First-principles data

amorphous In-Ga-Zn oxide (In:Ga:Zn = 5:1:3), O atom (neighbours Ga at 1.82 Å (which has 4 O), In at 2.07 Å (5 O), In at 2.19 Å (6 O)), defect-free, quenched sample 5, 1 eV broadening, energy scale calibrated to ZnO's measured peak; r2SCAN with half a core hole (remark: not checked against measurements; a learned potential made the glass); O K-edge absorption intensity at the top of peak 1 of 4 (as a cross section): 0.94 Mb; O K-edge XANES peak height (absolute cross section, 2nd of 4 peaks): 1.02 Mb; absolute height of the 3rd of 4 oxygen K-edge absorption peaks: 0.69 Mb; σ_peak (O K-edge, peak 4 of 4): 0.57 Mb
surface reaction CHCHCHCHCCHCH* → CHCHCHCHC* + C2H2* on η2 CuAl(001) (Al/Cu termination, b < c < a setting); optB88-vdW//rev-vdW-DF2 (remark: the same calculation in rev-vdW-DF2 missed its lab check; the surface itself rearranges; only an estimate, as no saddle converged); activation energy from the adsorbed reactant: 1.92 eV
elementary step Rh(CH2CHCH2)2* + O* → Rh(CH2CHCH2)* + CH2CH(CH2)O* on Rh(100); rev-vdW-DF2 (remark: this method missed its lab check; only an estimate, as no saddle converged); Ea relative to separately adsorbed reactants: 1.17 eV
gaseous Ru(allyl)2, name: bis(allyl)ruthenium; binary-encounter-Bethe (BEB) theory on G0W0 levels//ωB97X-D3(BJ) (remark: not checked against measurements; a ground state's spin is unsure); total ionization cross section at an incident electron energy of 50 eV: 24.2 Å²; total ionization cross section at an incident electron energy of 70 eV: 25.0 Å²; total ionization cross section at an incident electron energy of 100 eV: 24.1 Å²; total ionization cross section at an incident electron energy of 200 eV: 18.9 Å²; total ionization cross section at an incident electron energy of 500 eV: 11.0 Å²; total ionization cross section at an incident electron energy of 1000 eV: 6.64 Å²
step SiH4* + Br* -> SiH3* + HBr* on Si-terminated tetragonal WSi2(112) at 6.4 Br per nm² precoverage, 1.24 nm² cell; harmonic transition-state theory on optB88-vdW//rev-vdW-DF2 (remark: the same calculation in rev-vdW-DF2 missed its lab check on clean surfaces' barriers; the surface itself rearranges; the layer rearranges into a higher form than its reference, and a lower one may exist; the layer has a lower arrangement that the search missed; the barrier may be too high, as the path starts above the reactants' lowest state); log10 of the forward rate constant in s⁻¹ at 200 °C, per site at unit coverages: -12.3; log10 of the forward rate constant in s⁻¹ at 300 °C, per site at unit coverages: -8.1; log10 of the forward rate constant in s⁻¹ at 400 °C, per site at unit coverages: -5.1
the aqueous cleavage of the Si-Si bond of Si(OH)2-Si on an edge of a ten-atom cage cut from silicon and capped with H, as on a (100) face (a cluster model of silicon) by HF2⁻ with NH4⁺, 3 further explicit waters, etchant at 1 mol/L, its parts already together, associative path; LC-ωPBE-D3(BJ)/SMD//B3LYP-D4 (remark: this method missed its lab check); ΔGPC relative to isolated reactants (T = 25 °C): -66.3 kJ/mol
cristobalite-like germanium(IV) selenide (space group I-42d), Sn_Se center, in the growth that favours it most, with chemical potentials relative to the elements of -0.54 eV for Sn and -0.42 eV for Se; r2SCAN+rVV10 with HSE06 band edges (remark: not converged with the cell's size; an unsure finite-size correction; not checked against measurements); formation energy E_f of the defect with charge +4 for a Fermi level at the top of the valence band: 0.41 eV; formation energy E_f of the defect with charge +3 for a Fermi level at the top of the valence band: 0.54 eV
α-aluminium oxide (space group R-3c), N_i center, charge +3; HSE; on-site force constant of N along the softest direction: 32.4 eV/Å²; on-site force constant of N along the intermediate principal axis: 32.4 eV/Å²; maximum principal value of the onsite force-constant tensor Φii of the nitrogen atom: 46.3 eV/Å²
a-In–Ga–Zn–O with cation ratio In:Ga:Zn = 1:2:1, O atom (bonded to 1 In and 2 Ga; to 2 In and 2 Ga without the defect; 3.71 Å from the defect) at interstitial H (charge -1; as a hydroxyl; nearest metals Ga at 2.4 Å, Ga at 2.4 Å, In at 2.8 Å, Ga at 2.9 Å and Ga at 3.0 Å); r²SCAN (remark: not checked against measurements; a learned potential made the glass; it may ionize in a larger cell; metals trap two of the electrons, and in HSE06 such forms are almost never as stable as charge +1; includes a lasting rearrangement of the glass; without the cell's charged background, about 0.2 eV higher per unit of positive charge; with the core hole its sign may differ); O 1s BE shift (initial state only) vs. mean O BE of the defect-free film: 0.34 eV; defect-induced initial-state shift in the O 1s binding energy of the same atom: -0.33 eV
clean Ir(111), band of the in-plane vibration of H bonded to three Ir (the lower in wavenumber of 2 such; one mode per cell) at the reacting site after the step SiHMe3 → SiMe3* + H*, 1.0 nm² cell; GGA-PBEsol (remark: not checked against measurements; the product may have lower forms); integrated IR absorption intensity per cell, polarised along the surface normal: 0.0 km/mol
F on O's site in amorphous InGaZnO4 of low density (4.75 g/cm³), mean over 3 sites with 1 In + 1 Ga around the defect's anion; HSE (remark: a learned potential made the glass; not checked against measurements; a lower hop is often missed; one hop doesn't show how mobile it is); lowest single-hop migration barrier of F, charge +1: 1.36 eV
silicon carbodiimide nitride (Si2CN4) (space group Aea2), Si-site vanadium; DD-RSH-CAM (remark: less sure for a partly filled d or f shell; this method missed its lab check); trap level Et − Ev (+/0): 1.48 eV; trap depth Ec − Et (+/0): 5.98 eV; trap level Et − Ev (0/-): 2.97 eV; trap depth Ec − Et (0/-): 4.49 eV
monoclinic HfO2 (space group P21/c), Nb on Hf's site next to interstitial N, charge +2, atom: N with 2 O at 1.44 to 1.49 Å, 1 Nb at 2.07 Å and 1 Hf at 2.60 Å, part of the defect; PBEsol ΔSCF on r2SCAN geometries (remark: such values missed their lab check); ΔEB(N 1s) relative to N_O (q = -1): 5.98 eV
(0001)-oriented beta-Si3N4 with surface concentrations of 6.0 OH/nm2 and 6.0 NH/nm2, reaction O-H* + Si2Cl6 → O-Si(SiCl3)Cl2* + HCl (first ligand exchange; SiCl3 = trichlorosilyl), 1.50 nm² cell; r2SCAN+rVV10; zero-point energy correction to the reaction energy (separated reactants to separated products): -0.12 eV
iodine-doped SnO2 (P42/mnm) with [I_O] = 5.7×10²⁰ cm⁻³ (1.04% of that sublattice), periodic array of neutral dopants, at the undoped r2SCAN lattice, site symmetry m; r²SCAN (remark: not checked against measurements; another form is close in energy, and other methods may prefer it); relative c-axis expansion expected on cell optimization: 0.432 %; strain normal to the c axis if the cell were allowed to relax: 0.649 %; doping-induced linear strain coefficient β (ε = βN): 10.03 Å³; calculated lattice-strain contribution to the doping-induced band gap change: -0.195 eV
aqueous cleavage of the Si-C bond of Si(OH)2-CH2 in the ring Si(OH)2CH2(SiH2CH2) (a cluster model of SiC or SiCO) by acid hydrolysis with H3O⁺, 3 further explicit waters, etchant at 1 mol/L, direct path with no adduct; ωB97M-V/SMD//B3LYP-D4 (remark: this method missed its lab check; probably too high, as the hydronium must stay beside the bond); ΔG(separated reactants → reactant complex) at 25 °C: 35.2 kJ/mol; free energy of the activated complex relative to the isolated reactants, Si-O bond forming as the Si-C bond breaks with H transfer, 25 °C: 115.4 kJ/mol; ΔGPC relative to isolated reactants (T = 25 °C): -128.7 kJ/mol
amorphous Ga-Zn mixed oxide with a molar Ga-to-Zn ratio of 5:1, O atom (bonded to 3 Ga at 1.85 to 1.89 Å) (the 4th highest in coupling of 4 such), defect-free, quenched sample 8; LAK on r2SCAN geometries (remark: such values missed their lab check; a learned potential made the glass); ¹⁷O quadrupolar coupling constant C_Q: 3.87 MHz
aqueous-phase scission of the tin–oxygen bond in Sn(OH)3-OSn(OH)3 (a molecular model for SnO2) by the HF2⁻ ion, 6 further explicit waters, etchant at 1 mol/L, a path on which the metal first binds the new group; ωB97M-V/SMD//B3LYP-D4 (remark: this method missed its lab check; no saddle was found, so a constrained structure stands in for it; includes the metal's uptake of water; the metal may hold too few waters; forms with a further bridge, which can be much lower, were left out); TS4 Gibbs energy ΔG referenced to the separate reactants at 25 °C (Sn–O bond rupture): -108.9 kJ/mol
zinc-blende indium monophosphide, Os_In center, net spin 0 μB at charge +1 and 1 μB at charge 0; DD-r2SCAN (remark: such values missed their lab check); vertical luminescence energy for conduction-band electron capture, initial defect charge +1: 0.28 eV; vertical photoionisation energy for electron release from charge state 0: 0.62 eV; vertical emission energy for radiative hole capture at charge state 0: 0.86 eV; vertical photoionization energy for hole emission from charge state +1: 1.20 eV
zinc-blende boron nitride, Mn_B center, net spin 2 μB at charge +2 and 1 μB at charge +1; DD-r2SCAN; trap level Et − Ev (2+/+): 0.78 eV; trap depth Ec − Et (2+/+): 5.90 eV
a 3-atom Nb cluster on monolayer MoTe2, lowest form found, unreacted with the surface; GGA-PBEsol (remark: the same calculation in r2SCAN+rVV10 missed its lab check); energy per atom relative to the bulk metal: 3.11 eV
4H-SiC (space group P63mc), Si on C's site next to interstitial F, on the hexagonal site of C, net spin 1 μB at charge 0 and 0 μB at charge -1; HSE (remark: one charge is never the lowest (negative U); such values missed their lab check); 0 K emission peak width (FWHM) for capture of a CBM electron by the 0 charge state: 0.45 eV; emission linewidth at 0 K for hole capture by the -1 charge state: 0.38 eV
dissociation step *Al(CH3)3 → *Al(CH3)2 + *CH3 on Cl/Mo(321) with 7.2 Cl atoms per nm² already on the surface, 1.11 nm² cell; harmonic transition-state theory on r2SCAN+rVV10//rev-vdW-DF2 (remark: the same calculation in rev-vdW-DF2 missed its lab check on clean surfaces' barriers; the layer rearranges into a higher form than its reference, and a lower one may exist; may be too fast, as any rise to the separated fragments isn't counted); log10 γ (reaction probability per gas-phase collision with the surface, no blocking by the layer, 300 °C): -0.4
bare GaN(10-10), surface Ga atom (bonded to 3 N, and to C of the adsorbate; 0.1 Å above the adsorbate-free surface's top heavy atom; one of 2 alike) beside reacted GaMe3 (split into CH3Ga (on Ga and N) and 2 × CH3 (on Ga)), coverage 1.01 per nm²; PBEsol ΔSCF on r2SCAN+rVV10 geometries (remark: its lab check passed, but had no case like this; other products may be lower); binding energy offset of the gallium 2p3/2 photoemission peak from the substrate's own peak: -0.03 eV